First-principles data

When the reaction AlH(CH3)2Cl* → Al(CH3)2Cl* + H* on Al/Sc-terminated Al3Sc(111) is calculated with harmonic transition-state theory on RPBE//rev-vdW-DF2, the log₁₀ of the forward rate constant kf (s⁻¹) at 200 °C is 11.5, the log₁₀ of the forward rate constant kf (s⁻¹) at 300 °C is 11.7, the log₁₀ of the forward rate constant kf (s⁻¹) at 400 °C is 11.8 and the log10 of the reverse rate coefficient in s⁻¹ per surface site at 300 °C, for unit coverages of the reacting species is 9.5.
When a freestanding 0.62 nm (111) film of copper (space group Fm-3m, cubic) (3-layer slab) is calculated with r2SCAN meta-GGA (remark: not checked against measurements), the per-atom excess energy E_exc vs. bulk (0 K) is 0.355 eV per atom and the excess energy normalized by the nominal surface area at 0 K is 1.54 J/m^2.
When wurtzite AlN with B on 8.33% of the cation sites ((0001) film at -2% biaxial strain, one quasi-random Al44B4N48 cell, single domain) is calculated with DFT-LDA (remark: not checked against measurements), the elastic tensor component C11 is 455 GPa, the elastic tensor component C12 is 180 GPa, the elastic tensor component C13 is 121 GPa, the elastic tensor component C33 is 443 GPa and the elastic tensor component C44 is 113 GPa.
We ran r2SCAN ΔSCF on amorphous InGaZnO4 (cooled at 3 K/ps) (defect-free, quenched sample 8) (remark: such values missed their lab check; a learned potential made the glass) and found that its Δ[EB(O 1s) − EB(In 3d)] (mean binding energies, relative to crystalline In2O3) is 0.00 eV, its change in the mean core-level separation Eb(O 1s) − Eb(Ga 2p) compared with the β-Ga2O3 crystal is -0.28 eV and its Δ[EB(O 1s) − EB(Zn 2p)] (mean binding energies, relative to crystalline ZnO) is -0.45 eV.
We ran r2SCAN meta-GGA on Ge solute at the Σ13 (431)/[-111] symmetrical tilt grain boundary of bcc Mo (solute on the Mo site 2.9 Å away from the interface plane, boundary area of 1.01 nm² per solute atom) (remark: this method missed its lab check) and found that its solute segregation energy, referenced to a substitutional site in bulk Mo (negative values favour segregation) is -0.10 eV.
When one Ar atom in a-Ta2O5 (diffusion bottleneck of a single cell, in an Ta5O5 ring, centered 1.9 Å from the closest atom of the guest-free glass, closest contact d(Ar–O) = 2.65 Å) is calculated with transition-state theory on r2SCAN+rVV10 (remark: not checked against measurements; a learned potential made the glass; uncertain by an order of magnitude or more; a real film may be far more permeable), the decadic logarithm of the gas permeability coefficient in mol·m⁻¹·s⁻¹·Pa⁻¹ for that cell at infinite dilution and 25 °C is -39.8, the decadic logarithm of the gas permeability coefficient in mol·m⁻¹·s⁻¹·Pa⁻¹ for that cell at infinite dilution and 200 °C is -30.4 and the decadic logarithm of the gas permeability coefficient in mol·m⁻¹·s⁻¹·Pa⁻¹ for that cell at infinite dilution and 400 °C is -25.6.
We ran HISS on Si-site Mg neighboring Si-site Sn (Mg(Si)–Sn(Si)) in quartz (silicon dioxide) (space group P3221, trigonal) (total magnetic moment 0 μB for q = 0 and 1 μB for q = -1) (remark: it has rearranged away from the named sites; this method missed its lab check) and found that its (-/0) thermodynamic transition level above the valence band edge is 3.94 eV and its (-/0) thermodynamic transition level below the conduction band edge is 5.03 eV.
We ran r2SCAN+rVV10 on the band of the Si-H stretch of SiH bonded to three Si (2 modes per cell) at the reacting site before the step Si2H6(g) → SiH3* + SiH3* (at two bonded surface atoms (bare Ge and bare Ge)) on Si(110) covered with hydrogen except at the reacting site (computational cell 1.3 nm² in area) and found that its harmonic freq. (intensity-weighted avg.) is 2141 cm-1, its anharmonicity-corrected wavenumber (Morse model) is 2061 cm-1 and its harmonic vibrational frequency upon H-to-D isotopic substitution is 1539 cm-1.
We ran LAK on r2SCAN geometries on a Ga atom (bonded to 5 O; 2.28 Å from the defect) at interstitial H (charge -1; as H on metal; nearest metals Ga at 1.6 Å, Ga at 2.3 Å, Ga at 2.6 Å, Ga at 2.7 Å and Ga at 3.1 Å) in amorphous Ga2O3 (remark: such values missed their lab check; a learned potential made the glass; usually not the lowest form at this charge; includes a lasting rearrangement of the glass) and found that its gallium-71 quadrupolar coupling C_Q is -16.3 MHz.
We ran r2SCAN meta-GGA on tetragonal Hf0.5Zr0.5O2 in P42/nmc with Gd at 6.25% and Si at 3.12% of the cation sites and O vacancies at 1.56% of the O sites for charge neutrality (zero external stress, random alloy modelled by one Zr15Hf14Gd2SiO63 SQS) (remark: not checked against measurements; the tetragonal cell has distorted in this method) and found that its shortest pseudocubic lattice parameter is 5.104 Å, its bpc (apc ≤ bpc ≤ cpc) is 5.106 Å and its longest pseudocubic lattice parameter is 5.210 Å.
We ran r2SCAN+rVV10 on Ir(111) + 7.9 S/nm² (adsorbed on the bare surface) (periodic surface cell, 0.76 nm² in area) and found that its avg. Bader partial charge prior to modification, surface Ir binding 1 added S is -0.07 e, its mean Bader charge of surface Ir bonded to 1 added S, after modification is 0.07 e, its ⟨d(Ir–Ir)⟩ of the intact back bonds before modification for surface Ir bonded to 1 of the added S atoms is 2.699 Å and its dbb(Ir–Ir), mean over intact back bonds, after modification, surface Ir bonded to 1 added S is 2.702 Å.
We ran scalar-relativistic PBE0 on an isolated pair of neutral Na and Si atoms (lowest electronic state found, relative to the separate atoms) (remark: not checked against measurements) and found that its interaction energy at a separation of 0.35 Å is 1023.0 eV, its interaction energy at a separation of 0.4 Å is 739.1 eV, its interaction energy at a separation of 0.45 Å is 556.6 eV, its interaction energy at a separation of 0.5 Å is 435.8 eV, its interaction energy at a separation of 0.6 Å is 273.1 eV and its interaction energy at a separation of 0.7 Å is 158.7 eV.
We ran rev-vdW-DF2//r2SCAN+rVV10 on the reaction [C4H10O3P]* + Ru(tmm)(CO)3 → [C4H10O3P]Ru(tmm)(CO)2* + CO (Ru(tmm)(CO)3 = tricarbonyl(trimethylenemethane)ruthenium) at a full inhibitor layer of butylphosphonic acid (bound by BuPO3H2 → PC4H10O3* + ½ H2; 5.6 per nm²) on TiN (100), bare (1.78 nm² of surface per supercell) (remark: not checked against measurements; from a constrained structure, not a true saddle; its electronic state is in doubt) and found that its transition-state energy relative to the adsorbed state is 9.47 eV.
We ran r2SCAN+rVV10 on the reaction Hf(NEtMe)4 → Hf(NEtMe)3* + NEtMe* (Hf(NEtMe)4 = tetrakis(ethylmethylamido)hafnium) on (2×2) oxygen-covered Ru(0001) surface (¼ ML in threefold hcp sites) (1.01 nm² of surface per supercell) (remark: crowded by its periodic images) and found that its Bader charge on the reacting Ru atom in the transition state is 0.23 e, its Bader charge on the reacting O atom in the transition state is -1.10 e, its Bader charge on the reacting Hf atom in the transition state is 2.38 e and its Bader charge on the reacting N atom in the transition state is -1.06 e.
We ran rev-vdW-DF2 on atomic F adsorbed on bare NiSi(010), in the setting Pnma, whose b is the shortest axis (coverage of 0.89 nm⁻²) (remark: not checked against measurements; may include a relaxation of the slab itself; the thin slab distorts; the surface is metastable, as it has a lower form) and found that its E_ads (negative for stable adsorption) is -5.59 eV and its adsorption energy per half F2 molecule consumed, free F2 as reference is -4.41 eV.
We ran r2SCAN meta-GGA on S substituting for Al at the (112)[1-10] symmetric tilt grain boundary in θ-CuAl2 (substituting on the most compressed Al site, one solute atom per 0.83 nm²) (remark: not checked against measurements; the solute relaxes over 1 Å off that site) and found that its energy change on moving the solute from a substitutional site in bulk CuAl2 to the segregation site is 0.15 eV.